Calculated properties

With PET-OMAD-S (machine-learned potential), we obtain for O₂Si (space group P6₃22) (uniaxial [0001] strain of +1.6%) an energy relative to the unstrained cell of 2.637 meV/atom and a uniaxial stress, positive in tension of 3.331 GPa.
With WC, we obtain for scheelite-type O₄ScV ((001) biaxial strain, ε = +1.5%) an energy relative to the unstrained cell of 4.728 meV/atom and a mean in-plane stress, positive in tension of 4.778 GPa.
With GFN1-xTB (tight binding), we obtain for 3R-MoSSe (space group R3m) (+0.75% biaxial strain in the (0001) plane) (remark: doubtful: it relaxed to a cell whose proportions differ from the given one's by over 8%) an energy relative to the unstrained cell of 1.129 meV/atom and a mean in-plane stress, positive in tension of 1.255 GPa.
Calculations on B2 AlNi (uniaxial [110] strain of +2%) with PET-MAD-S 1.6 (machine-learned potential) yield an energy relative to the unstrained cell of 2.626 meV/atom and a uniaxial stress, positive in tension of 3.634 GPa.
With rVV10, we obtain for F₅GaIn₂ (space group I4mm) (uniaxial [110] strain of -1%) an energy relative to the unstrained cell of 0.044 meV/atom and a uniaxial stress, positive in tension of -0.069 GPa.
Calculations on CaO₄Ru (space group I4₁/a) ((001) biaxial strain, ε = -1%) with MACE-MPA-0 (machine-learned potential) yield an energy relative to the unstrained cell of 1.065 meV/atom and a mean in-plane stress, positive in tension of -1.287 GPa.
With r2SCAN, we obtain for Hf4SnPbAs6 (space group I-42m) (-0.8% biaxial strain in the (100) plane) an energy relative to the unstrained cell of 2.147 meV/atom and a mean in-plane stress, positive in tension of -2.185 GPa.
Calculations on Ba₃Lu₄O₉ (space group R3) ([11̄00]–[0001] shear strain: +1.5%) with r2SCAN yield an energy relative to the unstrained cell of 0.504 meV/atom and a shear stress of 0.665 GPa.
Calculations on In₂N₄ScY (space group Pmm2) (uniaxial [001] strain of -3%) with PET-OMat-S+D3(BJ) (machine-learned potential) yield an energy relative to the unstrained cell of 10.62 meV/atom and a uniaxial stress, positive in tension of -9.025 GPa.
With vdW-DF3-opt1, we obtain for InN (space group F-43m) (-2.4% biaxial strain in the (001) plane) an energy relative to the unstrained cell of 8.049 meV/atom and a mean in-plane stress, positive in tension of -3.411 GPa.
Calculations on Al₄AsSb₃ (space group P3m1) (uniaxial [0001] strain of +1.5%) with r2SCAN yield an energy relative to the unstrained cell of 2.264 meV/atom and a uniaxial stress, positive in tension of 1.734 GPa.
With PET-OMat-S (machine-learned potential), we obtain for Ba2Sb (space group I4/mmm) (-1% uniaxial strain along [110]) an energy relative to the unstrained cell of 0.496 meV/atom and a uniaxial stress, positive in tension of -0.368 GPa.
With r2SCAN, we obtain for NaAgLiSb (space group P63mc) (+1% biaxial strain in the (0001) plane, other dimensions held) an energy relative to the unstrained cell of 1.236 meV/atom and a mean in-plane stress, positive in tension of 0.878 GPa.
With r2SCAN+D3(BJ), we obtain for HfSn2S4Se2 (space group Cm) (-1.2% biaxial strain in the (001) plane) an energy relative to the unstrained cell of 3.339 meV/atom and a mean in-plane stress, positive in tension of -1.882 GPa.
With PET-OMAD-S+D3(BJ) (machine-learned potential), we obtain for tetradymite-type Sb₂SeTe₂ ([11̄00]–[0001] shear strain: +6.75%) an energy relative to the unstrained cell of 11.79 meV/atom and a shear stress of 1.764 GPa.
Calculations on Ag₃NbS₂SeTe (space group Cm) ((001) biaxial strain, ε = -1%) with r2SCAN yield an energy relative to the unstrained cell of 1.072 meV/atom and a mean in-plane stress, positive in tension of -0.601 GPa.
With r2SCAN+rVV10, we obtain for CrSe₄Te₂W₂ (space group P3m1) (uniaxial [0001] strain of -2.4%) (remark: not the ground state; doubtful) an energy relative to the unstrained cell of 1.933 meV/atom and a uniaxial stress, positive in tension of -1.240 GPa.
With r2SCAN, we obtain for Al₃N₄Sc (space group Pm) ((100) biaxial strain, ε = +2%) an energy relative to the unstrained cell of 9.160 meV/atom and a mean in-plane stress, positive in tension of 6.396 GPa.
Calculations on InS₃Sb (space group Cmc2₁) (uniaxial [010] strain of +1.2%) with PET-OMat-S+D3(BJ) (machine-learned potential) yield an energy relative to the unstrained cell of 0.390 meV/atom and a uniaxial stress, positive in tension of 0.428 GPa.
Calculations on Cs₃F₄Tl (space group R3m) ((0001) biaxial strain, ε = -1%) with TM yield an energy relative to the unstrained cell of 0.736 meV/atom and a mean in-plane stress, positive in tension of -0.322 GPa.
With PBEsol, we obtain for La3LuO6 (space group P3m1) (+2.4% uniaxial strain along [0001]) an energy relative to the unstrained cell of 2.702 meV/atom and a uniaxial stress, positive in tension of 2.417 GPa.
With MACE-MPA-0 (machine-learned potential), we obtain for Ca₄O₅Sr (space group C2/m) ((001) biaxial strain, ε = -1.6%) an energy relative to the unstrained cell of 5.471 meV/atom and a mean in-plane stress, positive in tension of -3.801 GPa.
Calculations on cubic Mg₂Si (uniaxial [111] strain of -1%) with WC yield an energy relative to the unstrained cell of 0.750 meV/atom and a uniaxial stress, positive in tension of -1.100 GPa.
With r2SCAN, we obtain for AlGaN₂ (space group R3̄m) (uniaxially strained by +2.4% along [112̄0], zero transverse strain) an energy relative to the unstrained cell of 8.641 meV/atom and a uniaxial stress, positive in tension of 12.83 GPa.
Calculations on C (space group Fd-3m) (+2.4% uniaxial strain along [111]) with LCBOP (force field) yield an energy relative to the unstrained cell of 11.83 meV/atom and a uniaxial stress, positive in tension of 27.90 GPa.
Calculations on B3 MgSe ((001) biaxial strain, ε = +0.8%) with PET-OMat-S+D3(BJ) (machine-learned potential) yield an energy relative to the unstrained cell of 0.393 meV/atom and a mean in-plane stress, positive in tension of 0.300 GPa.
Calculations on Cu₂Ga₂STe₃ (space group C2) ([100]–[010] shear strain: +3.6%) with r2SCAN+SOC yield an energy relative to the unstrained cell of 4.221 meV/atom and a shear stress of 1.507 GPa.
With GFN1-xTB (tight binding), we obtain for fcc Ir (space group Fm-3m) (+0.8% biaxial strain in the (111) plane) an energy relative to the unstrained cell of 2.387 meV/atom and a mean in-plane stress, positive in tension of 2.875 GPa.
Calculations on omega-phase Nb (uniaxially strained by +3% along [11̄00], zero transverse strain) with EAM (force field) yield an energy relative to the unstrained cell of 9.830 meV/atom and a uniaxial stress, positive in tension of 5.552 GPa.
With mBEEF, we obtain for H₄La₄S₂SeTe (space group C2/m) ((001) biaxial strain, ε = +2.4%) an energy relative to the unstrained cell of 9.574 meV/atom and a mean in-plane stress, positive in tension of 3.211 GPa.
With r2SCAN, we obtain for spinel ZnGa2O4 (space group Fd-3m) (-1% uniaxial strain along [111]) an energy relative to the unstrained cell of 0.958 meV/atom and a uniaxial stress, positive in tension of -2.963 GPa.
With r2SCAN+D3(BJ)-ATM, we obtain for CdZn3O4 (space group R3m) (-1.6% biaxial strain in the (11-20) plane) an energy relative to the unstrained cell of 3.748 meV/atom and a mean in-plane stress, positive in tension of -2.867 GPa.